Compound, Space group, Functional, Result
In3Ga4P6As, R3m, r2SCAN meta-GGA, density 4.572 g/cm³; mean distance to the nearest neighbour 2.412 Å; lattice constant a 4.013 Å; lattice constant c 69.09 Å; mean distance from the Ga site to its 4 nearest neighbours 2.417 Å
V2Nb3N5, P-6m2, DFT (PBEsol), density 7.644 g/cm³; mean distance to the nearest neighbour 2.144 Å; lattice constant a 2.860 Å; lattice constant c 13.82 Å; mean distance from the V site to its 6 nearest neighbours 2.095 Å